Computed values

## Sn5C3Si2 in Cm
PET-MAD-S 1.6 (machine-learned potential) results
formation energy: 0.64 eV/atom

## tetragonal Ba4ZnAu in P4/mmm
GGA-PBEsol results
formation energy: -0.21 eV/atom

## tetragonal NaFeSe2 in I-4m2
MACE-MPA-0 (machine-learned potential) results
remark: not the ground state
formation energy: -0.44 eV/atom

## InHOS in P21/m
r²SCAN results
formation energy: -1.13 eV/atom

## orthorhombic ordered Cd0.4Zn0.6S0.4Se0.6 in Imm2
MACE-MPA-0 (machine-learned potential) results
formation energy: -0.69 eV/atom

## hexagonal Ti2MoS4Se2 in P-6m2
MS0 results
remark: doubtful: it includes the strain energy of another functional's geometry
formation energy: -1.04 eV/atom

## orthorhombic ordered In0.5Ga0.5P0.5Sb0.5 in P2221
r²SCAN results
formation energy: -0.25 eV/atom

## orthorhombic NaLi2Se9 in Imm2
LDA results
formation energy: -0.41 eV/atom

## tetragonal NiAg4Cu2 in I4/mmm
GGA-PBEsol results
formation energy: 0.23 eV/atom

## monoclinic Ba4Tl3InBi2As2 in Cm
LDA results
remark: doubtful: it includes the strain energy of another functional's geometry
formation energy: -0.68 eV/atom

## tetragonal NaGaI4 in I-4
LDA results
remark: doubtful: it includes the strain energy of another functional's geometry
formation energy: -1.03 eV/atom

## tetragonal BaLuO2Cl in P4mm
BLYP results
formation energy: -3.29 eV/atom